{"formula": "low-cristobalite SiO2(101) with 4.9 single silanol groups per square nanometre", "case": "reaction O-H* + SiMe3(OMe) → O-SiMe2(OMe)* + CH4 (first ligand exchange), 1.63 nm² supercell", "xc": "rev-vdW-DF2//r²SCAN+rVV10", "remark": "r2SCAN+rVV10 missed its lab check on barriers", "energy barrier measured from the adsorbed state [eV]": 1.91, "ΔETS with reactants at infinite separation as reference [eV]": 1.16, "Ea,rev (from adsorbed products) [eV]": 3.08}
{"formula": "H-terminated Si0.5Ge0.5(100)-(2×1) surface with one H per dimer atom", "case": "etch step (*Si)2(*SiH)GeH + H(g) → (*Si)(*SiH)GeH2 + *Si• (H• breaking the Ge-Si back bond, from the Ge side), four-coordinate germanium site, initial bond distances 1.54 Å to hydrogen and 2.40, 2.41 and 2.44 Å to silicon, 1.22 nm² cell", "xc": "r²SCAN+rVV10", "remark": "this method missed its lab check on barriers; no saddle was found; one random arrangement of the alloy; semilocal DFT tends to lower or remove radicals' barriers", "Ea from the initial state of the path [eV]": 0.00}
{"formula": "slab of Si(110) whose top-layer atoms are each capped with one H", "case": "etch step (*Si)(*SiH)2SiF + HF(g) + H2O(g) → (*SiH)2SiF2 + *SiH + H2O(g) (HF breaking the Si-Si back bond, with H2O as the proton's relay), cell area 1.25 nm²", "xc": "rev-vdW-DF2//r²SCAN+rVV10", "remark": "r2SCAN+rVV10 missed its lab check on barriers; a higher saddle may lie on the way; the saddle covers only part of the step", "activation energy Ea with respect to the adsorbed reactant state [eV]": 1.55, "saddle-point energy relative to the separated-reactant asymptote [eV]": 0.76, "Ea,rev (from adsorbed products) [eV]": 1.87}
{"formula": "amorphous Si3N4 with 4.3 NH2 and 4.3 NH per nm²", "case": "reaction N-H* + SiHCl3 → N-SiHCl2* + HCl, 1.16 nm² cell", "xc": "optB88-vdW//r²SCAN+rVV10", "remark": "r2SCAN+rVV10 missed its lab check on barriers; includes a surface proton's move; its edge-sharing tetrahedra may be unusually reactive; one patch of a glass that a learned potential made; the slab has a lower form", "reaction barrier from the adsorbed state [eV]": 0.56}